Simulation summary

1. orthorhombic ordered Mg₀.₄Cd₀.₆S₀.₈Se₀.₂(010) surface (No. 44), 8.2 Å slab: HSE03 conduction band minimum below the vacuum level 3.7 eV
2. tetragonal BiPd₄Pt₄ (No. 139): PET-MAD-S 1.6 (machine-learned potential) wavenumber of the lowest-lying optical phonon at the Brillouin zone centre (negative if imaginary) 72.61 cm^-1
3. hexagonal Mo₃C₂Si (No. 194): r²SCAN lattice parameter a 3.089 Å, c lattice constant 17.36 Å
4. trigonal SnAlBaH(11-20) surface (No. 156), 11.4 Å slab: mTASK calculated smallest direct gap 1.357 eV
5. trigonal PtRuBaO₆(11-20) surface (No. 149), 7.9 Å slab: r²SCAN (remark: doubtful) net magnetization 0.2 μ_B/atom
6. monoclinic ordered MgGe₀.₅Si₀.₅O₃(010) surface (No. 14), 5.0 Å slab: r2SCAN+rVV10 calculated smallest direct gap 3.407 eV
7. monoclinic ordered AgAlS₀.₅Se₁.₅ (No. 5): MACE-MPA-0 (machine-learned potential) (remark: without LO-TO splitting) highest-frequency Γ mode without LO–TO splitting 386 cm^-1
8. monoclinic Lu₂Si₂O₇ (No. 11), O-site N (NO) (site 5 of 5), on 1 of 28 sublattice sites: TASK total spin moment m_s of the cell 1 μB, highest spin moment of any atom 0.604 μB